{"compound": "N2H4 adsorbed on the (0001) face of ruthenium with an existing adlayer of 1.3 EtCp/nm²", "system": "1.59 nm² cell", "method": "rev-vdW-DF2", "remark": "this method missed its lab check on clean surfaces; the clean surface's cell may differ in width", "change in adsorption energy from the clean surface (positive if weaker) [eV]": 0.27}
{"compound": "MoCl4 on Cl-precovered Mo(110) (5.3 Cl/nm²)", "system": "1.12 nm² cell", "method": "r2SCAN+rVV10//rev-vdW-DF2", "remark": "the same calculation in rev-vdW-DF2 missed its lab check on clean surfaces; the layer rearranges into a higher form than its reference, and a lower one may exist; it may split as it lands; an adsorbed state may be short-lived", "change in adsorption energy from the clean surface (positive if weaker) [eV]": 1.43}
{"compound": "Ni(iPr-amd)2 adsorbed on Al/Ni-terminated NiAl(110) precovered with 21.9 Ni per nm²", "system": "1.64 nm² cell, iPr-amd: N,N'-diisopropylacetamidinate", "method": "RPBE//rev-vdW-DF2", "remark": "the same calculation in rev-vdW-DF2 missed its lab check on clean surfaces; may include the slab's own magnetism; it binds differently on the clean surface", "change in adsorption energy from the clean surface (positive if weaker) [eV]": -1.47}
{"compound": "HCO adsorbed on Rh(111) precovered with 4.0 CHC per nm²", "system": "1.01 nm² cell", "method": "r2SCAN+rVV10//rev-vdW-DF2", "remark": "the same calculation in rev-vdW-DF2 missed its lab check on clean surfaces; the surface itself rearranges; the layer rearranges into a lower form than its reference; an adsorbed state may be short-lived; the slab's lower magnetic state isn't used", "change in adsorption energy from the clean surface (positive if weaker) [eV]": 0.14}